Relaxed structures from a DFT study of these cases:
- Si on Ga's site with added H near the interface of Al2O3 on GaN(0001)
- Si on Ga's site near the interface of Al2O3 on GaN(0001)

They can include metastable forms and reference structures, such as a clean host or a free molecule. Learned potentials proposed many of the starting structures, and made any amorphous part.

A periodic cell (Al52Ga74H5N75O79Si), relaxed in r2SCAN:
286
Lattice="11.4785 0 0 -0.4415 11.47 0 -0.3313 -0.3754 23.6772" pbc="T T T"
N 7.86 5.504 0.041
N 0.795 10.087 0.026
N 8.734 2.46 0.106
N 2.526 4.012 0.078
N 10.955 4.798 0.126
N 6.547 0.172 0.234
N 0.335 1.696 0.176
N 4.747 6.27 0.181
N 6.963 8.561 0.161
N 3.909 9.366 0.188
N 1.691 7.06 0.251
N 10.038 7.839 0.287
N 9.155 10.892 0.28
Ga 5.17 1.489 0.663
Ga 2.16 2.198 0.694
Ga 7.353 3.744 0.677
Ga 2.548 10.63 0.735
Ga 10.469 3.018 0.758
Ga 4.31 4.471 0.761
Ga 1.227 5.244 0.812
Ga 9.573 6.012 0.809
Ga 6.556 6.757 0.784
Ga 3.482 7.581 0.835
Ga 0.341 8.351 0.818
Ga 5.666 9.832 0.841
Ga 10.967 11.342 0.785
Ga 8.306 0.734 0.86
Ga 8.686 9.093 0.898
N 5.207 1.452 2.643
N 2.115 2.204 2.656
N 10.488 2.991 2.698
N 7.394 3.739 2.676
N 4.301 4.495 2.724
N 6.527 6.797 2.744
N 0.349 8.312 2.746
N 2.542 10.627 2.689
N 10.959 11.38 2.719
N 8.302 0.694 2.788
N 1.229 5.261 2.755
N 9.607 6.025 2.76
N 3.433 7.575 2.775
N 8.725 9.104 2.826
N 5.64 9.862 2.779
Ga 3.451 0.943 3.315
Ga 0.343 1.714 3.328
Ga 5.64 3.221 3.336
Ga 6.517 0.193 3.374
Ga 8.725 2.493 3.372
Ga 2.544 3.963 3.383
Ga 10.937 4.754 3.389
Ga 7.836 5.506 3.368
Ga 4.756 6.279 3.37
Ga 1.668 7.043 3.404
Ga 10.059 7.809 3.398
Ga 6.954 8.581 3.42
Ga 3.854 9.377 3.404
Ga 0.795 10.1 3.357
Ga 9.205 10.897 3.429
N 3.504 0.953 5.242
N 0.285 1.751 5.25
N 6.549 0.182 5.328
N 8.721 2.48 5.332
N 5.646 3.24 5.3
N 2.527 3.947 5.342
N 10.93 4.765 5.347
N 7.841 5.525 5.324
N 4.747 6.296 5.325
N 0.767 10.02 5.265
N 1.656 7.026 5.364
N 10.053 7.807 5.362
N 6.96 8.603 5.365
N 3.826 9.394 5.366
N 9.246 10.898 5.388
Ga 5.21 1.452 5.932
Ga 4.295 4.492 5.928
Ga 0.053 -0.058 6.008
Ga 8.321 0.678 5.967
Ga 2.076 2.096 5.995
Ga 10.49 2.975 5.961
Ga 7.398 3.745 5.958
Ga 1.225 5.235 5.988
Ga 9.602 6.028 5.971
Ga 6.521 6.804 5.954
Ga 3.422 7.586 5.955
Ga 0.34 8.315 5.97
Ga 8.75 9.115 5.979
Ga 5.61 9.884 5.965
Ga 2.438 10.711 5.994
H 1.665 0.44 6.617
N 8.306 0.654 7.932
N 5.15 1.425 7.896
N 10.526 2.92 7.941
N 7.41 3.732 7.916
N 4.314 4.511 7.878
N 9.62 6.029 7.929
N 6.538 6.812 7.903
N 3.421 7.564 7.91
N 8.747 9.082 7.936
N 5.599 9.884 7.922
N 2.099 2.25 7.992
N 1.202 5.293 7.971
N 0.373 8.455 7.999
N 2.4 10.542 8.048
N -0.449 11.239 8.077
Ga 8.739 2.442 8.548
Ga 5.62 3.22 8.508
Ga 4.768 6.293 8.492
Ga 6.955 8.616 8.52
Ga 6.504 0.2 8.565
Ga 3.387 0.931 8.591
Ga 0.37 1.647 8.639
Ga 2.571 4.011 8.559
Ga 10.905 4.732 8.582
Ga 7.841 5.528 8.562
Ga 1.679 7.075 8.586
Ga 10.052 7.802 8.596
Ga 3.846 9.337 8.565
Si 0.781 10.076 8.627
Ga 9.184 10.851 8.607
N 5.622 3.249 10.44
N 4.774 6.321 10.417
N 0.79 10.019 10.427
N 6.473 0.254 10.518
N 3.392 0.925 10.545
N 8.736 2.45 10.489
N 2.6 3.991 10.522
N 7.808 5.534 10.526
N 10.06 7.756 10.545
N 6.974 8.668 10.455
N 3.851 9.364 10.501
N 0.338 1.629 10.633
N 10.871 4.74 10.56
N 1.69 7.036 10.567
N 9.193 10.881 10.55
Ga 7.386 3.717 11.05
Ga 1.217 5.218 11.013
Ga 4.376 4.561 11.08
Ga 6.502 6.868 11.076
Ga 3.488 7.58 11.104
Ga 8.752 9.105 11.108
Ga 5.625 9.927 11.082
Ga 8.263 0.673 11.195
Ga 5.13 1.525 11.186
Ga 2.117 2.222 11.191
Ga 10.47 2.925 11.151
Ga 0.325 8.228 11.242
Ga 2.539 10.61 11.177
Ga 9.528 6.014 11.28
Ga -0.526 11.271 11.268
H 8.288 0.617 12.728
O 1.105 5.023 12.842
O 6.568 7.388 12.839
O 7.311 3.361 12.875
O 4.786 4.793 12.919
O 3.87 7.51 12.903
O 9.063 8.947 12.928
O 5.315 10.013 12.893
O 4.737 1.966 12.966
O 1.835 2.443 13.024
O -0.225 10.655 13.031
O 10.4 3.001 13.088
O 9.029 6.127 13.138
O 0.225 7.843 13.145
O 2.536 10.81 13.055
Al 8.124 7.661 13.67
Al 5.608 3.324 13.753
Al 0.528 3.574 13.793
Al 5.281 8.399 13.817
Al 8.729 2.907 13.887
Al 4.03 6.069 13.928
Al 0.841 6.373 13.94
Al 4.131 10.915 13.958
Al 10.562 9.177 14.066
Al 1.125 11.114 14.273
Al 2.897 2.377 14.466
O 8.663 1.337 14.752
O -0.28 5.23 14.837
O 2.427 6.197 14.765
Al 9.348 5.738 14.918
O 6.96 8.628 14.854
O 5.556 0.474 15.006
O 4.129 3.607 14.991
O 4.232 9.432 14.981
O 0.424 0.767 15.137
O 5.077 6.868 15.072
O 9.659 7.627 15.101
O 3.086 0.708 15.165
O 6.658 2.981 15.227
O 8.976 4.023 15.183
O 0.704 9.608 15.214
O 9.445 10.248 15.197
O 1.4 3.116 15.339
Al 10.152 0.502 15.361
Al 7.038 1.178 15.592
O 7.528 5.951 15.643
Al 7.965 9.645 15.936
Al 6.5 7.326 16.13
Al 7.463 4.228 16.288
Al 4.522 0.842 16.5
Al 2.422 6.499 16.512
Al 0.65 1.975 16.613
Al -0.157 5.083 16.643
O 7.271 11.1 16.559
Al 4.341 3.966 16.721
Al 4.07 9.166 16.672
O 10.351 1.449 16.824
O 2.59 8.222 16.846
O 0.74 6.527 16.896
Al 0.972 9.093 16.881
O 9.726 5.833 16.955
Al 9.622 7.618 17.027
O 7.972 8.277 17.076
O 6.161 1.444 17.208
O 3.821 2.363 17.269
O 5.922 4.53 17.363
O 3.223 5.214 17.41
O 5.333 8.066 17.353
O 10.761 8.92 17.431
O 0.01 3.561 17.492
O 3.985 10.763 17.463
O 8.512 3.823 17.768
Al 9.579 2.465 18.012
Al 7.16 0.372 18.08
O 1.523 1.383 18.091
O 1.554 9.857 18.464
O 8.51 1.198 18.746
Al 9.058 5.365 18.695
Al 3.305 2.323 18.961
O 9.696 7.232 18.996
Al 5.073 7.684 19.067
Al 10.268 9.315 19.118
Al 1.535 -0.019 19.196
Al 5.891 4.645 19.195
O 2.137 3.678 19.341
O 5.913 10.806 19.254
O -0.629 11.03 19.306
Al 0.315 3.485 19.381
O 10.713 4.973 19.426
Al 2.931 5.323 19.376
O 4.647 6.017 19.409
O 3.748 8.822 19.418
O 8.678 10.131 19.351
Al 4.098 10.662 19.366
O 10.578 2.206 19.492
O 1.676 6.646 19.456
O 3.398 0.61 19.598
Al 1.945 8.452 19.646
Al 9.867 0.514 19.68
O 4.805 3.28 19.662
O 7.534 5.213 19.701
Al -0.196 6.675 19.814
O 6.498 8.1 19.939
Al 7.113 9.692 19.87
O 0.115 8.509 20.073
O 1.583 -0.278 21.129
O 6.729 2.097 21.332
O 0.536 3.643 21.306
O 3.048 5.141 21.301
O 3.98 10.625 21.323
O 9.319 0.637 21.408
O 3.402 2.294 21.547
O 5.802 4.781 21.529
O 2.042 8.653 21.466
Al 5.236 2.949 21.555
O 8.963 3.864 21.579
O 10.775 6.324 21.55
O 7.238 9.764 21.638
Al 3.165 0.463 21.675
Al 7.599 5.137 21.654
O 8.015 6.926 21.725
O 4.829 7.644 21.744
O 10.021 9.268 21.729
Al 0.477 9.595 21.761
Al 8.34 2.139 21.898
Al 2.234 3.65 21.87
Al 10.607 4.528 21.927
Al 6.628 8.075 21.898
Al 4.475 5.9 21.998
Al 3.665 9.006 22.014
Al 9.622 7.533 22.141
Al 8.761 10.484 22.141
H -0.018 1.3 22.832
H 6.261 -0.245 22.891
H 1.371 6.703 22.908
N 3.097 0.515 23.642
N 5.259 2.875 23.643

A periodic cell (Al52Ga74H5N75O79Si, charge +2), relaxed in r2SCAN:
286
Lattice="11.4785 0 0 -0.4415 11.47 0 -0.3313 -0.3754 23.6772" pbc="T T T"
N 7.86 5.496 0.044
N 0.793 10.081 0.03
N 8.737 2.454 0.105
N 2.526 4.002 0.095
N 10.946 4.79 0.112
N 6.548 0.165 0.228
N 0.343 1.688 0.212
N 4.753 6.267 0.162
N 1.687 7.067 0.243
N 6.966 8.553 0.156
N 3.911 9.358 0.181
N 10.042 7.832 0.297
N 9.153 10.885 0.28
Ga 5.178 1.482 0.641
Ga 2.167 2.193 0.698
Ga 10.465 3.018 0.743
Ga 7.358 3.738 0.663
Ga 4.33 4.471 0.722
Ga 2.546 10.608 0.712
Ga 8.305 0.73 0.844
Ga 1.213 5.255 0.768
Ga 9.571 6.006 0.797
Ga 6.558 6.75 0.764
Ga 3.485 7.57 0.807
Ga 0.339 8.353 0.822
Ga 5.671 9.823 0.819
Ga 10.963 11.322 0.77
Ga 8.684 9.082 0.883
N 5.217 1.441 2.645
N 10.489 2.983 2.707
N 7.4 3.729 2.678
N 4.335 4.499 2.692
N 1.212 5.288 2.722
N 6.537 6.789 2.734
N 2.541 10.593 2.687
N 10.948 11.357 2.723
N 8.301 0.689 2.782
N 2.119 2.201 2.75
N 9.614 6.016 2.759
N 3.437 7.556 2.759
N 0.351 8.332 2.768
N 8.726 9.089 2.818
N 5.648 9.853 2.767
Ga 3.496 0.876 3.249
Ga 0.287 1.677 3.28
Ga 5.65 3.215 3.321
Ga 2.57 4.059 3.264
Ga 4.777 6.28 3.35
Ga 6.527 0.177 3.362
Ga 8.719 2.486 3.367
Ga 10.938 4.753 3.379
Ga 7.843 5.499 3.357
Ga 1.669 7.058 3.389
Ga 10.06 7.801 3.389
Ga 6.958 8.566 3.401
Ga 3.875 9.344 3.367
Ga 0.796 10.108 3.377
Ga 9.179 10.875 3.399
N 6.528 0.177 5.321
N 3.464 0.886 5.263
N 0.335 1.673 5.3
Ga 2.143 2.209 5.307
N 8.75 2.464 5.333
N 5.643 3.216 5.293
N 2.554 4.033 5.266
N 10.947 4.736 5.344
N 7.853 5.512 5.318
N 4.761 6.287 5.311
N 3.857 9.357 5.338
N 0.785 10.106 5.33
N 1.656 7.047 5.356
N 10.072 7.805 5.358
N 6.965 8.587 5.351
N 9.205 10.88 5.367
Ga 5.206 1.444 5.949
Ga 4.333 4.499 5.925
Ga 3.435 7.557 5.95
Ga 8.296 0.677 5.966
Ga 10.509 2.961 5.991
Ga 7.412 3.734 5.954
Ga 1.212 5.266 5.989
Ga 9.612 6.017 5.968
Ga 6.534 6.791 5.95
Ga 0.345 8.334 5.981
Ga 8.74 9.084 5.973
Ga 5.634 9.867 5.958
Ga 2.525 10.606 5.971
Ga -0.512 11.363 5.998
H 1.817 2.142 7.211
N 8.309 0.651 7.922
N 5.145 1.422 7.896
N 7.408 3.728 7.907
N 4.3 4.499 7.868
N 9.626 6.022 7.923
N 6.537 6.805 7.895
N 3.418 7.565 7.899
N 8.751 9.077 7.924
N 5.597 9.881 7.907
N 10.529 2.91 7.958
N 1.204 5.282 7.962
N 0.377 8.463 7.992
N 2.382 10.583 7.977
N -0.418 11.269 8.015
N 2.052 2.197 8.194
Ga 5.623 3.222 8.516
Ga 4.77 6.292 8.496
Ga 6.954 8.608 8.523
Ga 6.512 0.19 8.568
Ga 3.431 0.893 8.639
Ga 8.724 2.442 8.56
Ga 2.574 4.041 8.596
Ga 10.9 4.732 8.604
Ga 7.843 5.525 8.567
Ga 1.68 7.076 8.594
Ga 10.05 7.796 8.602
Ga 3.847 9.337 8.553
Si 0.782 10.081 8.614
Ga 9.18 10.841 8.597
Ga 0.269 1.624 8.768
N 5.621 3.248 10.435
N 4.772 6.316 10.413
N 6.971 8.666 10.448
N 0.791 10.032 10.404
N 6.481 0.247 10.506
N 8.735 2.446 10.492
N 2.596 3.984 10.533
N 7.809 5.532 10.523
N 10.061 7.754 10.54
N 3.84 9.37 10.477
N 9.207 10.874 10.526
N 3.396 0.921 10.562
N 10.87 4.736 10.568
N 1.688 7.035 10.559
N 0.32 1.62 10.703
Ga 1.213 5.22 11.034
Ga 7.384 3.718 11.06
Ga 4.379 4.557 11.097
Ga 6.501 6.866 11.084
Ga 3.487 7.581 11.103
Ga 8.749 9.1 11.111
Ga 5.621 9.923 11.082
Ga 8.27 0.664 11.195
Ga 5.151 1.519 11.194
Ga 2.122 2.216 11.238
Ga 10.451 2.935 11.2
Ga 0.322 8.226 11.248
Ga 2.536 10.605 11.198
Ga 9.525 6.016 11.297
Ga -0.534 11.254 11.305
H 8.315 0.575 12.724
O 6.568 7.398 12.836
O 7.311 3.359 12.874
O 4.784 4.786 12.924
O 1.102 5.03 12.851
O 3.871 7.512 12.894
O 9.064 8.945 12.923
O 5.299 10.018 12.882
O 4.771 1.94 12.955
O -0.222 10.642 13.041
O 1.834 2.459 13.053
O 10.387 3.014 13.109
O 9.026 6.126 13.14
O 0.226 7.841 13.138
O 2.526 10.806 13.059
Al 8.122 7.664 13.68
Al 5.603 3.308 13.762
Al 0.51 3.597 13.823
Al 5.28 8.408 13.823
Al 8.71 2.911 13.915
Al 4.034 6.074 13.928
Al 0.846 6.382 13.954
Al 4.125 10.931 13.963
Al 10.558 9.17 14.085
Al 1.125 11.105 14.299
Al 2.859 2.381 14.523
O 8.661 1.328 14.748
O -0.277 5.226 14.84
O 2.435 6.195 14.767
Al 9.347 5.739 14.928
O 6.959 8.635 14.855
O 5.556 0.477 15.014
O 4.127 3.589 14.993
O 4.23 9.441 14.978
O 5.079 6.877 15.067
O 9.659 7.627 15.099
O 3.082 0.696 15.165
O 0.423 0.762 15.157
O 6.672 2.981 15.224
O 8.98 4.026 15.201
O 0.699 9.591 15.219
O 9.441 10.247 15.2
Al 10.147 0.501 15.375
O 1.38 3.122 15.366
Al 7.04 1.174 15.602
O 7.529 5.956 15.643
Al 7.961 9.65 15.944
Al 6.5 7.33 16.135
Al 7.461 4.233 16.297
Al 4.528 0.838 16.507
Al 2.43 6.5 16.514
Al 0.632 1.979 16.638
O 7.272 11.106 16.571
Al 4.338 3.962 16.724
Al -0.152 5.089 16.651
Al 4.073 9.169 16.671
O 10.338 1.461 16.834
O 0.742 6.544 16.878
O 2.599 8.22 16.852
Al 0.97 9.069 16.887
O 9.73 5.834 16.963
Al 9.617 7.618 17.034
O 7.968 8.278 17.079
O 6.159 1.451 17.214
O 3.809 2.357 17.258
O 5.916 4.532 17.36
O 3.217 5.207 17.416
O 5.329 8.064 17.357
O 10.755 8.917 17.434
O 0.014 3.575 17.512
O 3.984 10.762 17.471
O 8.503 3.828 17.779
Al 9.558 2.464 18.03
Al 7.151 0.376 18.092
O 1.526 1.392 18.111
O 1.552 9.848 18.468
Al 9.054 5.366 18.704
O 8.5 1.196 18.765
Al 3.273 2.309 18.942
O 9.694 7.225 19.006
Al 5.071 7.68 19.07
Al 10.27 9.317 19.117
Al 1.534 -0.028 19.201
Al 5.883 4.638 19.189
O 5.909 10.802 19.261
O -0.628 11.03 19.308
Al 0.308 3.478 19.39
O 2.131 3.672 19.361
Al 2.922 5.318 19.377
O 4.64 6.013 19.427
O 3.748 8.819 19.441
O 8.682 10.13 19.371
Al 4.097 10.66 19.369
O 10.569 2.203 19.5
O 10.698 4.963 19.467
O 1.666 6.641 19.454
O 3.39 0.605 19.609
Al 1.943 8.446 19.647
Al 9.867 0.51 19.686
O 4.793 3.27 19.656
O 7.523 5.213 19.704
Al -0.2 6.674 19.824
O 6.501 8.093 19.94
Al 7.111 9.688 19.868
O 0.111 8.511 20.082
O 1.577 -0.283 21.143
O 6.723 2.073 21.337
O 0.532 3.62 21.322
O 3.036 5.137 21.311
O 3.979 10.629 21.337
O 9.327 0.634 21.419
Al 5.233 2.935 21.527
O 5.8 4.763 21.532
O 2.037 8.644 21.473
O 3.406 2.285 21.57
O 8.951 3.855 21.578
Al 7.594 5.129 21.637
O 10.785 6.325 21.566
O 7.233 9.759 21.642
Al 3.162 0.459 21.666
O 8.018 6.916 21.733
O 4.834 7.64 21.745
O 10.023 9.261 21.748
Al 0.471 9.584 21.75
Al 8.339 2.129 21.886
Al 2.232 3.639 21.862
Al 10.597 4.523 21.896
Al 6.631 8.067 21.884
Al 4.477 5.896 21.97
Al 3.667 9 21.995
Al 9.624 7.527 22.143
Al 8.759 10.476 22.133
H 6.261 -0.25 22.883
H 0.008 1.299 22.866
H 1.357 6.732 22.899
N 5.269 2.863 23.645
N 3.092 0.51 23.668

A periodic cell (Al52Ga74H5N75O79Si, charge +2), relaxed in r2SCAN:
286
Lattice="11.4785 0 0 -0.4415 11.47 0 -0.3313 -0.3754 23.6772" pbc="T T T"
N 7.858 5.494 0.043
N 0.792 10.085 0.041
N 8.74 2.456 0.115
N 2.524 4.001 0.09
N 10.951 4.784 0.133
N 6.538 0.172 0.237
N 0.337 1.688 0.195
N 4.748 6.259 0.168
N 1.682 7.054 0.248
N 6.963 8.551 0.153
N 3.904 9.361 0.19
N 10.039 7.828 0.292
N 9.151 10.887 0.285
Ga 5.159 1.483 0.667
Ga 2.159 2.191 0.7
Ga 7.353 3.735 0.668
Ga 4.313 4.464 0.746
Ga 2.544 10.624 0.731
Ga 8.3 0.731 0.846
Ga 10.474 3.006 0.766
Ga 1.222 5.238 0.8
Ga 9.571 6 0.798
Ga 6.554 6.747 0.763
Ga 3.48 7.566 0.803
Ga 0.338 8.347 0.813
Ga 5.671 9.826 0.814
Ga 10.961 11.337 0.782
Ga 8.682 9.082 0.88
N 5.184 1.438 2.676
N 2.113 2.195 2.689
N 10.507 2.964 2.73
N 7.398 3.724 2.681
N 4.307 4.484 2.72
N 6.529 6.784 2.733
N 2.539 10.614 2.715
N 10.946 11.377 2.734
N 8.289 0.689 2.784
N 1.227 5.258 2.753
N 9.611 6.009 2.758
N 3.433 7.552 2.752
N 0.348 8.314 2.757
N 8.724 9.088 2.814
N 5.652 9.854 2.761
Ga 3.434 0.929 3.329
Ga 5.643 3.214 3.323
Ga 4.764 6.267 3.344
Ga 3.877 9.341 3.334
Ga 0.777 10.099 3.344
Ga 6.51 0.183 3.357
Ga 0.354 1.69 3.355
Ga 8.729 2.482 3.363
Ga 2.55 3.974 3.353
Ga 10.939 4.743 3.379
Ga 7.838 5.495 3.35
Ga 1.669 7.04 3.38
Ga 10.054 7.794 3.377
Ga 6.955 8.563 3.392
Ga 9.178 10.881 3.389
N 6.522 0.181 5.323
N 3.423 0.9 5.335
N 0.358 1.671 5.345
N 8.749 2.464 5.332
N 5.646 3.218 5.3
N 2.542 3.975 5.331
N 10.942 4.735 5.346
N 7.847 5.515 5.312
N 4.758 6.283 5.31
N 10.058 7.798 5.348
N 6.961 8.586 5.347
N 3.876 9.331 5.307
N 0.754 10.08 5.297
N 1.654 7.044 5.352
N 9.192 10.875 5.36
Ga 2.519 10.559 5.826
Ga 5.194 1.444 5.929
Ga 7.418 3.736 5.937
Ga 4.321 4.496 5.916
Ga 6.53 6.792 5.94
Ga 3.433 7.547 5.935
Ga 5.636 9.871 5.94
Ga 8.295 0.681 5.954
Ga 2.116 2.195 5.96
Ga 10.515 2.951 5.978
Ga 1.218 5.256 5.971
Ga 9.609 6.011 5.956
Ga 0.329 8.316 5.957
Ga 8.736 9.083 5.962
Ga -0.522 11.361 5.968
H 2.674 -0.041 7.906
N 8.323 0.665 7.917
N 5.236 1.49 7.895
N 7.463 3.757 7.896
N 4.32 4.521 7.872
N 9.626 6.024 7.914
N 6.539 6.823 7.891
N 3.413 7.587 7.893
N 8.749 9.088 7.919
N 5.599 9.91 7.897
N 2.29 10.412 7.873
N 2.118 2.213 7.951
N 10.557 2.916 7.951
N 1.2 5.299 7.953
N 0.333 8.416 7.983
N -0.412 11.257 8
Ga 5.705 3.31 8.507
Ga 2.56 4.061 8.544
Ga 4.771 6.316 8.489
Ga 6.956 8.625 8.514
Ga 3.874 9.346 8.544
Ga 6.543 0.205 8.573
Ga 8.761 2.45 8.553
Ga 10.903 4.738 8.591
Ga 7.856 5.551 8.561
Ga 1.677 7.077 8.586
Ga 10.025 7.783 8.598
Si 0.692 10.01 8.605
Ga 9.186 10.856 8.585
Ga 0.375 1.649 8.666
Ga 3.605 1.395 8.788
N 5.636 3.266 10.431
N 4.773 6.337 10.407
N 6.971 8.685 10.441
N 0.787 10.027 10.383
N 6.497 0.26 10.511
N 8.748 2.458 10.486
N 2.601 3.991 10.501
N 7.812 5.55 10.518
N 10.057 7.762 10.538
N 3.841 9.395 10.46
N 9.216 10.886 10.516
N 3.425 0.973 10.592
N 0.358 1.634 10.639
N 10.875 4.749 10.558
N 1.691 7.048 10.553
Ga 1.218 5.231 11.02
Ga 7.406 3.737 11.062
Ga 4.384 4.576 11.084
Ga 6.504 6.883 11.079
Ga 3.485 7.6 11.096
Ga 8.752 9.114 11.106
Ga 5.627 9.938 11.085
Ga 8.293 0.677 11.193
Ga 5.215 1.539 11.24
Ga 10.476 2.938 11.167
Ga 0.318 8.226 11.249
Ga 2.534 10.622 11.162
Ga 2.111 2.252 11.257
Ga 9.529 6.025 11.297
Ga -0.523 11.275 11.275
H 8.325 0.588 12.721
O 1.109 5.041 12.839
O 6.568 7.417 12.829
O 7.316 3.371 12.872
O 4.779 4.798 12.915
O 3.867 7.53 12.885
O 9.064 8.957 12.917
O 5.29 10.036 12.879
O 4.798 1.952 12.971
O -0.22 10.657 13.015
O 2.523 10.836 13.021
O 1.838 2.478 13.064
O 10.399 3.016 13.085
O 9.024 6.135 13.135
O 0.226 7.85 13.135
Al 8.122 7.676 13.677
Al 5.607 3.333 13.772
Al 0.505 3.616 13.824
Al 5.276 8.425 13.822
Al 8.724 2.918 13.9
Al 4.03 6.09 13.921
Al 0.846 6.389 13.95
Al 4.111 10.951 13.964
Al 10.557 9.182 14.078
Al 1.119 11.124 14.276
Al 2.851 2.398 14.546
O 8.661 1.339 14.739
O -0.276 5.226 14.827
O 2.433 6.206 14.762
O 6.956 8.649 14.85
Al 9.342 5.749 14.925
O 5.559 0.481 15.018
O 4.126 3.607 14.991
O 4.215 9.454 14.971
O 3.086 0.698 15.143
O 0.417 0.779 15.137
O 5.08 6.893 15.054
O 9.659 7.636 15.089
O 6.668 2.991 15.227
O 8.983 4.032 15.188
O 0.696 9.614 15.204
O 9.439 10.254 15.188
Al 10.143 0.507 15.368
O 1.372 3.134 15.373
Al 7.043 1.184 15.602
O 7.524 5.961 15.629
Al 7.962 9.658 15.942
Al 6.499 7.338 16.129
Al 7.465 4.24 16.296
Al 4.537 0.841 16.512
Al 2.421 6.504 16.514
Al 0.623 1.976 16.638
Al -0.162 5.079 16.645
O 7.281 11.118 16.568
Al 4.344 3.972 16.727
Al 4.064 9.173 16.666
O 10.335 1.445 16.836
O 2.584 8.229 16.838
O 9.723 5.838 16.944
O 0.736 6.526 16.876
Al 0.969 9.101 16.879
Al 9.619 7.622 17.033
O 7.968 8.281 17.07
O 6.164 1.456 17.216
O 3.81 2.363 17.249
O 5.324 8.069 17.348
O 5.922 4.54 17.361
O 3.222 5.217 17.41
O 10.757 8.926 17.425
O -0.014 3.56 17.505
O 3.982 10.766 17.466
O 8.509 3.831 17.771
Al 9.574 2.473 18.027
Al 7.16 0.384 18.095
O 1.527 1.387 18.096
O 1.55 9.858 18.464
Al 9.054 5.37 18.699
O 8.505 1.209 18.768
Al 3.281 2.316 18.941
O 9.693 7.229 18.99
Al 5.067 7.685 19.064
Al 10.271 9.326 19.112
Al 1.535 -0.02 19.202
Al 5.885 4.643 19.195
O 2.128 3.678 19.341
O 5.91 10.808 19.257
O -0.629 11.036 19.308
Al 0.308 3.488 19.394
O 10.705 4.973 19.438
Al 2.922 5.323 19.377
O 4.641 6.017 19.42
O 1.668 6.647 19.45
O 3.743 8.823 19.428
O 8.68 10.133 19.362
Al 4.097 10.663 19.37
O 10.578 2.206 19.504
O 3.391 0.61 19.603
Al 1.939 8.452 19.646
Al 9.868 0.517 19.689
O 4.795 3.272 19.652
O 7.528 5.211 19.704
Al -0.2 6.677 19.817
O 6.495 8.1 19.937
Al 7.111 9.693 19.87
O 0.107 8.512 20.075
O 1.578 -0.279 21.14
O 6.726 2.085 21.347
O 0.534 3.637 21.316
O 3.037 5.137 21.304
O 3.977 10.627 21.332
O 9.325 0.635 21.421
Al 5.231 2.937 21.538
O 5.799 4.765 21.529
O 2.033 8.649 21.471
O 3.405 2.29 21.565
O 8.96 3.858 21.584
Al 7.597 5.129 21.641
O 10.778 6.321 21.558
O 7.236 9.759 21.641
Al 3.162 0.462 21.673
O 8.014 6.917 21.728
O 4.827 7.641 21.748
O 10.024 9.263 21.748
Al 0.471 9.592 21.76
Al 8.343 2.134 21.897
Al 2.232 3.644 21.871
Al 10.603 4.523 21.923
Al 6.627 8.069 21.883
Al 4.474 5.895 21.977
Al 3.66 9.003 22.004
Al 9.621 7.527 22.139
Al 8.761 10.479 22.139
H -0.012 1.297 22.85
H 6.243 -0.228 22.892
H 1.349 6.698 22.904
N 3.091 0.51 23.659
N 5.26 2.862 23.659
